Computed values

[DFT (r2SCAN)] TaCuAl (Amm2, No. 38), at 2 GPa: mean atomic volume = 14.2 Å³/atom
[PBE+rVV10L] SrRuS3 (Imma, No. 74): electronic density of states near the Fermi level (within about 0.2 eV) = 0.770 states/eV per atom, near-EF spin polarization = -33.31 %, max. atomic spin moment ms = 1.027 μ_B
[MACE-MPA-0 (machine-learned potential)] TiBiFe2O6 (R3, No. 146), -2.4% uniaxial strain along [0001], other dimensions held: energy relative to the unstrained structure = 3.551 meV per atom, uniaxial stress σ (positive in tension) = -3.974 GPa
[DFT-PBE] Mo6GaAs (Pm-3, No. 200): mean atomic volume = 15.2 Å³/atom
[DFT-PBEsol] Ga2AlSb3 (Pm, No. 6): mean atomic volume = 28.8 Å³/atom
[DFT (LDA)] CoNiGeSi (P21/m), -3% biaxial strain in the (001) plane (remark: doubtful: the average over energy may be far from the value at the Fermi level itself, and can even change the other way): electronic density of states near the Fermi level (within about 0.2 eV) = 0.377 states/eV per atom
[DFT-PBE] Sn2TeS (P4/mmm, No. 123), on the lattice of Pb2TeS: bulk modulus B0 = 32 GPa
[DFT-PBEsol] nitratine (NaNO3) (R-3c, No. 167), +1.5% biaxial strain in the (0001) plane: a-axis lattice constant = 5.190 Å, c = 16.17 Å, volumetric mass density = 2.246 g/cc, mean NN distance = 1.492 Å, d_min(O–first shell) = 1.262 Å, largest O–ligand distance in the first coordination shell = 1.262 Å; vs experimental value: unstrained NaNO3 (nitratine, R-3c): density = 2.25 g/cm³ (specific gravity); unstrained NaNO3 (soda niter (calcite type), R-3c): a = 5.07, c = 16.829 Å (298 K, X-ray diffraction)
[DFT-PBE] Zn2SSe (P-4m2), +2% biaxial strain in the (001) plane, other dimensions held: frequency of the lowest Γ-point optical mode (negative values denote imaginary frequencies) = 84.29 cm⁻¹, average high-frequency dielectric constant = 6.717, orientationally averaged refractive index in the long-wavelength limit = 2.592
[RPBE] Mn6AgZnN2 (P4/mmm, No. 123): net magnetic moment μ = 1.07 Bohr magnetons per atom
[SevenNet-l3i5 (machine-learned potential)] HfSiC2 (P63mc, No. 186): heat of formation = -0.04 eV atom⁻¹
[DFT-PBE] NbTaSi2 (Pmm2), at 2.5 GPa: mean atomic volume = 15.6 Å³/atom